Computed values

## wurtzite aluminum nitride, vacancy–Ca complex (V_N–Ca_Al), charge +2, atom: Al with 4 N at 1.83 to 2.12 Å and 3 Al at 2.60 to 2.61 Å, 2.7 Å from the defect
PBEsol ΔSCF on r2SCAN geometries results
remark: such values missed their lab check, which had only other elements
EB(Al 2p) − EB(Al 2p, perfect crystal): 1.32 eV

## hydroxyl-terminated monoclinic HfO2 (-111) (terminal OH: 2.3 nm⁻², bridging OH: 2.3 nm⁻², H2O: 2.3 nm⁻²), C atom (in C2H7N, which has no bond to the surface; bonded to 3 H and N; one of 2 alike) of reacted Hf(NMe2)4 (split into C6H19HfN3 (with H from the slab, on Hf and O) and C2H7N (with H from the slab, with no bond to the surface)), at a coverage of 0.76/nm²
r2SCAN+rVV10 results
remark: other products may be lower
minimum C–H bond length: 1.09 Å
d_max(C–H): 1.10 Å
bond length d(C-N): 1.46 Å
z coordinate relative to the highest non-hydrogen atom of the slab without adsorbate: 2.3 Å

## bare Mo(110), band of the bend of CH bonded to two C and two Mo (mixed with the C-C stretch of CH bonded to two C and Mo; the highest in wavenumber of 7 such; one mode per cell) at the reacting site before the step C5H5* + H* → CpH (earlier: CpH dissociates at a bond to H), 1.1 nm² cell
r2SCAN+rVV10 results
share of the assigned vibration in the band: 66 %

## reaction Ru(cod)(CO)3* → Ru(cyclo[CCH2CH2CHCHCH2CH2CH])(CO)3* + H* on Ru(0001) precovered with 10.1 H per nm², 1.59 nm² cell, cod: 1,5-cyclooctadiene
harmonic transition-state theory on RPBE//rev-vdW-DF2 results
remark: the barrier may be far too high, as the path may not begin at the reactant's lowest pose; the search may have missed a lower arrangement of the layer; only an estimate, as no saddle converged; may be too fast, as any rise to the separated fragments isn't counted
log10 of the reactive sticking probability at 300 °C, assuming no blocking by the layer: -7.2

## amorphous gallium zinc oxide with an atomic Ga:Zn ratio of 1:5, Zn atom (with a share of the trapped electrons; neighbours O at 1.94, 2.05 and 2.06 Å; nearest metal Zn at 2.52 Å; 2.62 Å from the defect) at interstitial H (charge -1; as a hydroxyl; nearest metals Ga at 2.2 Å, Ga at 2.5 Å, Zn at 2.6 Å, Zn at 2.6 Å and Zn at 2.9 Å)
r²SCAN results
remark: not checked against measurements; a learned potential made the glass; it may ionize in a larger cell; metals trap two of the electrons, and in HSE06 such forms are almost never as stable as charge +1; without the cell's charged background, about 0.2 eV higher per unit of positive charge; with the core hole its sign may differ
initial-state chemical shift of the Zn 1s binding energy from its mean in the defect-free film: 0.67 eV
Zn 1s binding energy shift without final-state effects, relative to the same atom in the absence of the defect: 0.65 eV

## single adatom of Nb at a step of type A (square microfacet) on Cu(111)
transition-state theory on RPBE with r2SCAN+rVV10's prefactor results
remark: the same calculation in r2SCAN+rVV10 missed its lab check on barriers; the adatom is metastable, as it's lower once it enters or rearranges the surface; the prefactor is assumed, and may be tenfold off; only a scale, as the barrier is under 3 kT
kex,down per path (T = 250 °C): 1.4e+11 s⁻¹
kex,down per path (T = 400 °C): 2.5e+11 s⁻¹

## bare Rh(111), surface Rh atom (bonded to H and 9 Rh; level with the adsorbate-free surface's top heavy atom; one of 2 alike) beside the adsorbed product of the step Me* → CH2* + H* (earlier: Me is adsorbed alone), coverage 1.01 per nm²
r2SCAN ΔSCF on r2SCAN+rVV10 geometries results
remark: the product may have lower forms
Rh 3d5/2 core-level binding energy relative to EF (calibrated against one experimental peak): 306.82 eV
Rh 3d5/2 binding energy shift relative to the substrate peak: -0.40 eV
initial-state contribution to the Rh 3d5/2 core-level shift relative to the substrate peak: -0.45 eV
Rh 3d5/2 XPS shift due to final-state effects, measured from the substrate's own peak: 0.05 eV

## RhClF5···BCl2F product complex formed by gas-phase ligand exchange between RhF6 and BCl3, quartet electronic state
ωB97X-D3(BJ) results
length of the Rh–F bond that is cleaved in the reaction: 3.51 Å
Mayer bond order (MBO) of the Rh–F bond cleaved during the reaction: 0.00
length of the B–Cl bond that is cleaved in the reaction: 3.30 Å
Mayer bond order (MBO) of the B–Cl bond cleaved during the reaction: 0.00
Rh-Cl bond distance (bond that forms during the reaction): 2.31 Å
MBO of the Rh–Cl bond that forms in the reaction: 0.80

## Co(CO)2* → Co(CO)* + CO* on CO-precovered (6.6 nm⁻²) Al/Co-terminated CoAl(110), A = 0.91 nm²
optB88-vdW//rev-vdW-DF2 results
remark: the same calculation in rev-vdW-DF2 missed its lab check on clean surfaces' barriers
reverse activation energy relative to the separately adsorbed products: 0.65 eV
transition-state destabilisation relative to the clean surface, both energies referenced to the gas (positive = less stable): 1.25 eV

## Si-N bond-breaking reaction in wet etching of silicon nitride by aqueous F⁻ (cluster model Si(NH2)3-NH2), 1 M etchant, no further explicit water, associative path
ωB97M-V/C-PCM//B3LYP-D4 results
remark: this method missed its lab check; with so few waters the barrier may be far off; ωB97M-V's Si-N barriers are far below those from measured etch rates
Gibbs energy of activation at 25 °C taken as the largest increase from the reactants or any preceding minimum: 99.2 kJ/mol
log10 of the reaction rate per bond in 1/s from the Eyring equation at 25 °C with 1 M etchant: -4.6

## BZO in No. 221, cubic perovskite structure, stretched along [111] with the remaining stresses relaxed to zero
PBEsol results
remark: past the first instability in r2SCAN
true tensile stress at 52.5% strain: 52.7 GPa
true tensile stress at 55% strain: 52.4 GPa
true tensile stress at 57.5% strain: 52.0 GPa

## (Zn, Zr) co-doped layered hexagonal AlN with 8.33% Zn and 8.33% Zr on the cation sites, layers held flat, epitaxially strained to the (0001) plane of the wurtzite phase at -2% biaxial strain, single Al40Zn4Zr4N48 SQS
r2SCAN+rVV10 results
average Bader charge per Al atom: 2.52 e
average Bader charge per Zn atom: 1.10 e
average Bader charge per Zr atom: 2.29 e
average Bader charge per N atom: -2.38 e

## amorphous indium zinc oxide with an atomic In:Zn ratio of 1:1, In atom (bonded to 5 O and 1 H; to 6 O without the defect; 1.95 Å from the defect) at an O vacancy holding two H (charge 0; as two H on metals; the missing O was bonded to 3 In; nearest metals In at 1.9 Å, In at 2.3 Å, In at 2.4 Å, Zn at 3.2 Å and Zn at 3.3 Å)
LAK on r2SCAN geometries results
remark: such values missed their lab check, which had only other elements; a learned potential made the glass; includes a lasting rearrangement of the glass
nuclear quadrupole interaction constant C_Q(¹¹⁵In): 96 MHz

## an O vacancy near the interface of Al2SiO5 on GaN(0001), 2.6 Å into the amorphous Al2SiO5 from interface 1, the Ga face, (0001), of GaN against Al2SiO5, at a site bonded to 2 Si
TASK results
remark: one site in one model; a metastable level in HSE06; includes a wider rearrangement of the stack; not converged with the cell's size; a lower structure may be missing; the same calculation in HSE06 missed its lab check
trap energy ET − EV for the +2/+1 transition, with respect to the GaN valence band: 2.21 eV

## reaction AlH3(N(CH3)3)* → AlH3* + N(CH3)3* on Al-terminated Al3Ti(110) precovered with 10.0 Cl per nm², A = 1.4 nm²
harmonic transition-state theory on rev-vdW-DF2 results
remark: this method missed its lab check on clean surfaces' barriers; the layer has a lower arrangement that the search missed; the barrier may be too high, as the path starts above the reactants' lowest state; the saddle has no imaginary mode on a rigid slab; the surface itself rearranges; the layer rearranges into a higher form than its reference, and a lower one may exist; may include a further rebuilding of the surface; may be too fast, as any rise to the separated fragments isn't counted
log10 of the reactive sticking probability at 300 °C, assuming no blocking by the layer: -11.0

## TiRu in No. 221, Au substituting for Ti
RPBE on r2SCAN geometries results
remark: not checked against measurements; may not be converged with the cell's size
defect formation energy of dissolved Au, chemical potentials fixed by bulk Au and bulk Ti: 2.14 eV

## clean Si(100)-p(2×2) with buckled dimers, one impact of a neutral 25 eV Xe atom, 0° off normal, aimed 0.1 Å from the uppermost Si, initial line of flight 0.10 Å from top Si and 1.82 Å from Si at depth 1.4 Å, T_sub = 0 K, depth w.r.t. the uppermost host atom (+ below, − above)
r2SCAN molecular dynamics results
remark: one trajectory, not a mean
distance between the projectile and the closest atom at time 59.4 fs: 2.35 Å
distance between the projectile and the closest atom at time 75.9 fs: 2.96 Å
distance between the projectile and the closest atom at time 153.5 fs: 2.73 Å
distance between the projectile and the closest atom at time 278.4 fs: 2.73 Å
distance between the projectile and the closest atom at time 422.4 fs: 3.40 Å
distance between the projectile and the closest atom at time 509.4 fs: 4.03 Å

## 4H-silicon carbide, O–Be complex (O_i–Be_Si), 4H polytype, charge -1, spin 1/2, on the quasi-cubic site of Si, about Cs symmetry, nucleus: O with 1 C at 1.36 Å, 1 Si at 1.67 Å and 1 Be at 1.78 Å, part of the defect, 1.36 Å from the atom with the most spin
DD-PBE0 on HSE06 geometries results
isotropic ¹⁷O hyperfine constant A_iso: -12.2 MHz
¹⁷O dipolar hyperfine coupling T (A∥ = a_iso + 2T): -16.5 MHz
CQ(¹⁷O): 8.28 MHz
atomic spin population (Voronoi partitioning): 0.085 electrons

## tetragonal (P42/nmc) Hf0.5Zr0.5O2 with Sr on 3.12% of the cation sites and compensating vacancies on 1.56% of the O sites, clamped to the polar phase's (111) plane at -1% biaxial strain, in its own lowest orientation, one quasi-random Zr16Hf15SrO63 cell
r2SCAN+rVV10 results
remark: the tetragonal cell is distorted, and is tetragonal only on average
mean bond length of strontium atoms: 2.455 Å
effective CN of Zr: 6.5
mean bond length of zirconium atoms: 2.145 Å

## a-Si2N2O (1.7 NH2 nm⁻², 3.4 OH nm⁻², 3.4 NH nm⁻²), etch step (*O)SiF3 + HF(g) → *OH + SiF4(g) (HF breaking the last Si-O back bond, with a neighbouring group of the surface as the proton's relay; once the site has reacted with 2 HF; the site also has a dative bond to *NH2), Si with initial-state bonds to F at 1.64, 1.64 and 1.67 Å, to N at 1.74 Å and to O at 1.77 Å, 1.77 Å bond cleaving, in a 1.18 nm² cell
rev-vdW-DF2//r2SCAN+rVV10 results
remark: not checked against measurements; one patch of a glass that a learned potential made; one site of one small amorphous model; the reference surface relaxed to a lower form; the surface is metastable, as it has a lower form
initial-state adsorption energy Ead (negative for binding): -0.79 eV
ΔE on going from isolated reactants to isolated products at the preferred site among those tested: -0.45 eV

## gaseous GeH(vinyl), name: hydrido(vinyl)germanium
binary-encounter-Bethe (BEB) theory on G0W0 levels//ωB97X-D3(BJ) results
remark: not checked against measurements
Maxwellian electron-impact ionization rate coefficient at Te = 2 eV: 5.2e-16 m³/s
Maxwellian electron-impact ionization rate coefficient at Te = 3 eV: 3.4e-15 m³/s
Maxwellian electron-impact ionization rate coefficient at Te = 5 eV: 1.9e-14 m³/s
Maxwellian electron-impact ionization rate coefficient at Te = 10 eV: 8.2e-14 m³/s

## IrSi in Pnma, dissolved Co, rich limits set by the pure elements or spontaneous vacancies, ignoring other compounds
RPBE on r2SCAN geometries results
remark: not checked against measurements
equilibrium activation energy for diffusion by the interstitial mechanism, relative to its most stable site (Ir-rich limit): 2.55 eV
equilibrium activation energy for diffusion by the interstitial mechanism, relative to its most stable site (Si-rich limit): 3.88 eV

## amorphous Ga-Zn oxide (Ga:Zn = 1:2), O atom (bonded to 1 Ga and 2 Zn; 2.66 Å from the defect) at an O vacancy holding one H (charge +1; as H on metal; the missing O was bonded to 2 Ga and 1 Zn; nearest metals Ga at 2.1 Å, Zn at 2.3 Å, Ga at 2.4 Å, Ga at 3.0 Å and Zn at 3.2 Å)
LAK on r2SCAN geometries results
remark: such values missed their lab check; a learned potential made the glass; includes a lasting rearrangement of the glass
NQCC C_Q for ¹⁷O: 4.69 MHz

## isolated Al adatom on single-layer MoSe2
r2SCAN+rVV10 results
remark: this method missed its lab check on metal adatoms
atomic adsorption energy with respect to the isolated atom (negative means binding): -1.388 eV